Simulation summary

| compound | symmetry | case | theory | remark | result |
|---|---|---|---|---|---|
| N(CH<sub>3</sub>)<sub>3</sub> release from AlH<sub>3</sub>(N(CH<sub>3</sub>)<sub>3</sub>)* on Rh(111) precovered with 9.9 F per nm², leaving AlH<sub>3</sub>* and N(CH<sub>3</sub>)<sub>3</sub>* | - | simulation cell of 1.01 nm² in the surface plane | rev-vdW-DF2 | this method missed its lab check on clean surfaces' barriers; any barrier to entering the layer is left out | transition-state energy relative to the gas-phase reactant -1.31 eV |
| a shorted capacitor of polar (Pca21) Hf0.5Zr0.5O2 (111) between Pt(111) electrodes | - | 6 cation planes thick, ordered alloy, fcc Pt strained to fit the film, abrupt single-domain model, polarization counted from cubic fluorite, with Al in place of all the outermost cations and 1/2 O removed for each outermost cation at its top interface | RPBE on r²SCAN+rVV10 geometries | not checked against measurements; an electrode reconstructed; such voltages were far off in lab checks, mostly with the wrong sign | V<sub>built</sub>-in (top-electrode minus bottom-electrode electron barrier, zero electric displacement) 0.24 V |
| low-density non-crystalline InGaZnO<sub>4</sub> (mass density 5.53 g/cm³) | - | Ga atom (neighbours O at 1.85, 1.87, 1.91, 1.97 and 2.10 Å; nearest metal Zn at 2.71 Å; 2.73 Å from the defect) at interstitial H (charge +1; as a hydroxyl; nearest metals Zn at 2.4 Å, Ga at 2.7 Å, Zn at 2.8 Å, Ga at 2.8 Å and Zn at 2.9 Å) | HSE06 ΔSCF on r²SCAN geometries | not checked against measurements; a learned potential made the glass; without the cell's charged background, about 0.2 eV higher per unit of positive charge | E<sub>B</sub>(Ga 2p) − ⟨E<sub>B</sub>(Ga 2p, defect-free film)⟩ 0.12 eV |
| gas-phase reaction B(CH<sub>3</sub>)<sub>3</sub> + CH<sub>3</sub>OH → B(CH<sub>3</sub>)<sub>2</sub>(OCH<sub>3</sub>) + CH<sub>4</sub> | - | - | r²SCAN-D4//ωB97X-D3(BJ) | - | enthalpy change of the reaction at 298 K -145.1 kJ/mol |
| surface reaction Co(CH<sub>2</sub>CCH<sub>2</sub>)(CO)_ads → Co(CO)_ads + CH<sub>2</sub>CCH<sub>2</sub>_ads over Co(0001) | - | - | harmonic transition-state theory on r²SCAN+rVV10//rev-vdW-DF2 | the same calculation in rev-vdW-DF2 missed its lab check on barriers; a ligand is bound by another atom than usual; the program warned about an electronic state; the saddle has no imaginary mode on a rigid slab; its magnetic state may differ from rev-vdW-DF2's | log10 of the reverse rate coefficient in s⁻¹ per surface site at 300 °C, for unit coverages of the reacting species 13.1 |
| amorphous HfO2 on amorphous SiO2 | - | O atom (bonded to 3 Hf at 2.01 to 2.07 Å; 2.1 Å from the defect's centre; 3.0 Å into the amorphous HfO2 from the interface) at interstitial H (charge -1; 2.9 Å into the amorphous HfO2 from the interface) in a stack | HSE06 ΔSCF | atoms' shifts narrowly missed their lab check; one small model of the interface; includes a wider rearrangement of the stack | ΔE<sub>B</sub>(O 1s) relative to the same atom in the defect-free system -0.44 eV |
| beta-Ga<sub>2</sub>O<sub>3</sub> | #12 | C-for-O substitution complexed with a Ca-for-Ga substitution, charge 0, spin 1/2, on the O site with 3 Ga at a mean 1.91 Å and the Ga site with 6 O at a mean 2.00 Å, about C1 symmetry, nucleus: O with 3 Ga at 1.84 to 1.91 Å, 2.93 Å from the atom with the most spin | HSE | - | isotropic ¹⁷O HFCC -20.4 MHz; uniaxial hyperfine constant b of the oxygen-17 nucleus (A∥ = a + 2b) -4.36 MHz; quadrupolar coupling constant χ of oxygen-17 6.60 MHz; η 0.13; integrated spin magnetization in the atom's Voronoi volume 0.026 electrons; s-projected spin magnetization within the atom's PAW sphere 0.002 electrons |
| amorphous oxide of Ga and Zn in the atomic ratio 1:5 | - | O atom (neighbours Zn at 1.93 Å (which has 4 O), Zn at 1.98 Å (4 O), Zn at 1.99 Å (3 O), Zn at 2.23 Å (4 O); 3.94 Å from the defect) at an O vacancy (charge +2; the missing O was bonded to 4 Zn; nearest metals Zn at 2.0 Å, Zn at 2.2 Å, Zn at 2.6 Å, Zn at 2.9 Å and Zn at 3.3 Å), broadening = 1 eV, energy calibrated to expt. ZnO peak | LAK with a full core hole on r²SCAN geometries | such values missed their lab check; a learned potential made the glass | O K-edge XAS peak position (5th of 6 peaks) 543.9 eV; O K-edge XAS peak position (6th of 6 peaks) 546.5 eV |
| ferroelectric NbLiO<sub>3</sub> | #161 | Ag-for-Li substitution | HSE | - | nearest-neighbour Ag–O distance, charge state +1 2.11 Å; distance of the Ag atom from the lattice site, charge +1 0.04 Å; nearest-neighbour Ag–O distance, charge state 0 2.20 Å; distance of the Ag atom from the lattice site, charge 0 0.46 Å |
| adsorbate-free wurtzite-structure ZnO(10-10) | - | ordered monolayer of the amine C4H11N (R-NH2 → RNH2*, R = butyl), Γ = 2.98 molecules nm⁻², 1/cell | BEEF-vdW on rev-vdW-DF2 geometries | this kind of calculation missed its lab check; such changes were mostly too negative | work function shift relative to the uncoated surface, from the vacuum potential step in the absence of band bending -2.03 eV |
| Zr(NMe2)4 adsorbed on α-cristobalite SiO2(101) with 4.9 F per nm² | - | molecular adsorption, coverage 0.61 nm⁻² | RPBE-D3//r²SCAN+rVV10 | not checked against measurements; at best metastable, as a reacted form is lower in r2SCAN+rVV10 | adsorption energy, negative when adsorption is favourable -0.51 eV |
| 4H-SiC | - | In-for-C substitution, polytype 4H, C h-site, defect charge +1, spin 2S = 2 | PBEsol (partly with r²SCAN force constants) + T-matrix | not checked against measurements; the defect's scattering is probably a little low; a charged defect's resonance can depend on the cell's size; leaves out scattering by the defect's spin or reorientation; from a small supercell, whose images affect the defect strongly; sensitive to a small gap between the defect's levels | f<sub>res</sub>,min from the phonon scattering phase shifts, sharp or broad resonance 2.8 THz |